With r2SCAN+rVV10, we obtain for La2SbSe in P4/mmm, No. 123 a formation energy from the elements of -1.9 eV/atom.